At the DFT-PBEsol level, a neutral Br vacancy in CsScCdBr6 (space group P312) (27-atom cell) (remark: doubtful: the moment doesn't fit the electron count, so bands are partly filled on this k-mesh) shows a total magnetization of the cell of 0.750 μB and a largest single-site spin moment (m_max) of 0.182 μB.
At the BEEF-vdW level, an iron-on-nickel substitution in BaNiGa2 (space group Cmcm, no. 63) (1 out of 8) (remark: doubtful) shows a total magnetization of the cell of 1.915 μB.
According to DFT (LDA), Sr3Hf3HO8 (space group I4) (far pair) (remark: doubtful) has a total magnetization of the cell of 0.306 μB and a largest single-site spin moment (m_max) of 0.063 μB.
At the DFT-PBEsol level, a neutral Li vacancy in LiLa2MoO6 (space group P21/c) (40-atom cell) shows a total magnetization of the cell of 3 μB and a largest single-site spin moment (m_max) of 0.429 μB.
According to r²SCAN+rVV10, neutral antisite selenium on the lead sublattice in ordered PbSe0.5Te0.5 (space group I4_1/amd, no. 141) (supercell of 32 atoms) (remark: doubtful: the moment doesn't fit the electron count, so bands are partly filled on this k-mesh) has a total magnetization of the cell of 1 μB and a largest single-site spin moment (m_max) of 0.342 μB.
At the MS0 level, Rh substituting for Ru in NaLa2RuO6 (space group P21/c) (1 in 4) (remark: not the ground state) shows a total magnetization of the cell of 11 μB and a largest single-site spin moment (m_max) of 2.037 μB.
According to DFT-HSE06, a nitrogen-on-sulfur substitution (next to 4 Cd) in ordered Cd0.8Zn0.2S (space group I-4, no. 82) (6.67% N substitution) (remark: doubtful) has a total magnetization of the cell of 0.251 μB and a largest single-site spin moment (m_max) of 0.109 μB.
According to r²SCAN+rVV10, a manganese-on-iron substitution in sodium ferrite (NaFeO2) (space group Pc, no. 7) (1 out of 8) has a total magnetization of the cell of 1 μB and a largest single-site spin moment (m_max) of 3.695 μB.
According to DFT-PBEsol, Ag substituting for Hf in HfSiO4 (space group I41/amd) (1 in 6) (remark: doubtful: the moment doesn't fit the electron count, so bands are partly filled on this k-mesh) has a total magnetization of the cell of 1.222 μB and a largest single-site spin moment (m_max) of 0.173 μB.
According to DFT-PBEsol, a palladium-on-lead substitution in rock-salt lead(II) selenide (1 out of 16) (remark: doubtful) has a total magnetization of the cell of 0.249 μB and a largest single-site spin moment (m_max) of 0.093 μB.
According to DFT-r2SCAN, Ga substituting for Cd (site 2 of 4) in Cd4Zn2S3Te3 (space group P3m1) (1 in 12) (remark: doubtful: the moment doesn't fit the electron count, so bands are partly filled on this k-mesh) has a total magnetization of the cell of 0.778 μB and a largest single-site spin moment (m_max) of 0.206 μB.
According to BEEF-vdW, a neutral vacant sulfur site in Cs2CoS2F (space group P-3m1, no. 164) (supercell of 24 atoms) (remark: doubtful) has a total magnetization of the cell of 2 μB and a largest single-site spin moment (m_max) of 0.610 μB.
At the DFT-PBEsol level, an indium-on-nickel substitution in CsCl-type NiMn (1 out of 16) (remark: doubtful) shows a total magnetization of the cell of 66.92 μB.
According to TASK, Mo substituting for Nb in NbOBrI2 (space group C2/m) (1 in 6) has a total magnetization of the cell of 0.997 μB and a largest single-site spin moment (m_max) of 0.994 μB.
According to DFT-PBEsol, a zinc-on-aluminum substitution in cesium tetrafluoroaluminate (CsAlF4) (space group P-62m, no. 189) (1 out of 6) has a total magnetization of the cell of 1 μB and a largest single-site spin moment (m_max) of 0.241 μB.
According to DFT-r2SCAN, Zn substituting for Mn in Rb2NaMnF6 (space group I4/mmm) (1 in 4) has a total magnetization of the cell of 11 μB and a largest single-site spin moment (m_max) of 3.269 μB.